With r2SCAN shifted to the HSE06 gap, we obtain for Li3LaSb2 (P-3m1) a refractive index at long wavelengths of 3.55, an electronic permittivity of 12.6, a refractive index at 589 nm of 3.90, a birefringence at long wavelengths of 0.040, a birefringence at 589 nm of 0.760 and an onset of direct absorption at 1 per μm of 1.15 eV.